* unsupported 8-cation-layer Hf0.5Zr0.5O2 (110) slab cleaved from the monoclinic P21/c phase, alternating Hf/Zr layers, coverage of 1 HCl per 38 Å² surface cell on each side: one-shot HSE06 on r2SCAN+rVV10 orbitals and geometries (remark: not checked against measurements; sensitive to the arrangement of H; the k-mesh can miss a band edge) ionization potential (IP) at the face with the higher vacuum level 8.74 eV, ionisation potential referenced to the lower of the two faces' vacuum levels 8.62 eV, electron affinity referenced to the higher of the slab's two vacuum levels 3.32 eV, electron affinity E_ea of the termination with the lower vacuum energy 3.19 eV, calculated energy gap (counting any surface states) 5.42 eV
* h-boron nitride, complex of C replacing B and Si replacing B, at the measured lattice, charge 0, atom: N with 1 C at 1.33 Å, 1 B at 1.47 Å and 1 Si at 1.82 Å, 1.3 Å from the defect: r2SCAN ΔSCF (remark: such values missed their lab check) ΔE_B(N 1s) relative to the perfect crystal 0.65 eV, initial-state N 1s binding-energy shift with respect to the pristine crystal 0.93 eV, final-state relaxation contribution to the N 1s BE shift from the perfect-lattice value -0.28 eV
* reaction Ni(CO)* → Ni* + CO* on Ni/Si-terminated NiSi(010) (axes b < a < c): harmonic transition-state theory on r2SCAN+rVV10//rev-vdW-DF2 (remark: the same calculation in rev-vdW-DF2 missed its lab check on barriers; the surface itself rearranges; no saddle was found on the path) log10(k_f/s⁻¹) at 200 °C 7.4, log10(k_f/s⁻¹) at 300 °C 8.5, log10(k_f/s⁻¹) at 400 °C 9.2, common logarithm of the rate constant of the back reaction in s⁻¹ per site, at 300 °C and unit coverages 13.1
* bare Si(100) in the p(2×2) buckled-dimer reconstruction, C atom (bonded to 3 H and Pt; C-Pt 2.12 Å; one of 2 alike) of intact adsorbed Pt(MeCp)Me3, θ = 0.85 nm⁻²: r2SCAN ΔSCF on r2SCAN+rVV10 geometries (remark: its lab check passed, but had no case like this; partly dissociated, with a bond stretched by over 18%; at best metastable, as a reacted form is lower) C 1s binding energy (referenced to the vacuum level of the adsorbate-free surface, calibrated to one measured line) 288.06 eV
* amorphous InGaZnO4 with a surface OH density of 6.9 nm⁻², band of the skeletal bend at SiH2 bonded to N and O (mixed with the skeletal bend at C bonded to three C and N; rock of CH3 bonded to C; one mode per cell) at the reacting site before the step O-SiH2(NHtBu)* + H2O → O-SiH2(OH)* + tBuNH2 (earlier: SiH2(NHtBu)2 binds at O-H and loses NHtBu as tBuNH2), 1.2 nm² surface cell: DFT (PBEsol) (remark: not checked against measurements; one small patch, and a learned potential made the glass; rough, from few k-points) total in-plane IR intensity per cell (both components added) 21 km/mol
* bare Mo(110), band of the rock of CH2 bonded to two Mo and N (mixed with the twist of CH2 bonded to two Mo and N; one mode per cell) at the reacting site after the step NMe2* → MeN=CH2* + H* (earlier: NMe2 is adsorbed alone), 1.1 nm² cell: r2SCAN+rVV10 (remark: the product may have lower forms) relative weight of the specified vibration in the band 71 %
* amorphous In-Ga-Zn oxide (In:Ga:Zn = 3:1:2), O atom (bonded to 3 In and 1 Ga; 1.85 Å from the defect) at interstitial H (charge -1; as a hydroxyl; nearest metals Ga at 2.4 Å, Ga at 2.5 Å, In at 2.6 Å, In at 2.7 Å and Zn at 3.2 Å): HSE06 on r2SCAN geometries (remark: such values missed their lab check; a learned potential made the glass; it may ionize in a larger cell; metals trap two of the electrons, and in HSE06 such forms are almost never as stable as charge +1) ¹⁷O quadrupolar coupling constant C_Q 2.47 MHz
* ferroelectric orthorhombic hafnium dioxide, complex of N replacing O and Y replacing Hf, charge +2, at a 3-fold site of O, C1 symmetry, local vibrational mode: the only one: DFT (r2SCAN) proportion of the vibrational mode's kinetic energy localised on the nitrogen of the defect 0.66, normalized kinetic energy distribution (KED) weight in the mode for a neighboring O atom 1.47 Å away from the defect's N 0.19, normalized kinetic energy distribution (KED) weight in the mode for a neighboring O atom 1.48 Å away from the defect's N 0.13
* initially bare Al(111), then modified (added F: 1.2 per nm²), recoil ejection of AlF from the surface, kick along the outward normal to the group AlF as a whole, which has 6 Al-Al bonds to the surface and whose Al lies 1.69 Å below the highest atom, 0.83 nm² cell at 0 K, one trajectory after a recoil of 2.57 eV: r2SCAN molecular dynamics F_restoring on AlF at t = 16.17 fs 0.45 eV/Å, F_restoring on AlF at t = 33.45 fs 1.21 eV/Å, F_restoring on AlF at t = 52.62 fs 1.37 eV/Å, F_restoring on AlF at t = 75.51 fs 1.08 eV/Å, F_restoring on AlF at t = 108.2 fs 0.50 eV/Å, F_restoring on AlF at t = 157.23 fs 0.20 eV/Å
* amorphous indium gallium oxide with an atomic In:Ga ratio of 1:2, In atom (bonded to 6 O; 3.37 Å from the defect) at interstitial H (charge -1; as H on metal; nearest metals Ga at 1.8 Å, In at 2.0 Å, In at 2.7 Å, Ga at 3.2 Å and In at 3.4 Å): LAK on r2SCAN geometries (remark: such values missed their lab check, which had only other elements; a learned potential made the glass; usually not the lowest form at this charge) ¹¹⁵In quadrupolar coupling constant C_Q -140 MHz
* hexagonal lanthanum(III) oxide, complex of Al replacing La and H at an interstitial site, charge +1, C1 but nearly Cs symmetry, local vibrational mode: the 3rd highest of 7, shared by the defect's Al and H: HSE06 at r2SCAN's lattice (remark: its lab check passed, but had no case like this) harmonic frequency 686 cm^-1
* F-decorated N vacancy near the interface of Al0.25Ga0.75N grown pseudomorphically on GaN(0001), 1.0 Å into the Al0.25Ga0.75N from interface 1, the Ga face, (0001), of GaN against Al0.25Ga0.75N: HISS (remark: one site in one model; not checked against measurements) E_pass (vs. F2 molecules, E_F at GaN midgap, exothermic if negative) -4.68 eV, HF-based passivation reaction energy with 1/2 H2 by-product (negative if exothermic), Fermi energy at mid-gap of GaN -1.64 eV